Simulation summary

PBE+rVV10L predicts that Ni2GeSi [Pmc21] (+3% biaxial strain in the (001) plane) has a cell volume per atom of 13 Å³ per atom.

vdW-DF2 gives PbSnHfZrO6 [F-43m] (in the PbSnHfTiO6 lattice) a computed band-gap energy of 2.2 eV.

DFT-r2SCAN predicts that Ca3LaCr2O8 [Amm2] has a max. atomic spin moment ms of 2.560 Bohr magnetons.

DFT-PBE gives AuGaSTe [R3m] a heat of formation of -0.2 eV/atom.

DFT-PBE gives Sr2MgMoO6 [Fm-3m] (at 7.5 GPa) an a-axis length of 7.837 Å, a theoretical density of 5.403 g/cm³, a mean nearest-neighbor separation of 2.091 Å and a ⟨dNN⟩ (Mg site, 6-fold coordination) of 2.010 Å.

DFT-PBEsol gives SnGe2O6 [C222] a heat of formation of -1.5 eV/atom.

r2SCAN+D4 predicts that MgAu2SiS4 [Pmn21] has a cell volume per atom of 21 Å³ per atom.

DFT (LDA) gives AgCuNiSn [Pmn21] a cell volume per atom of 14 Å³ per atom.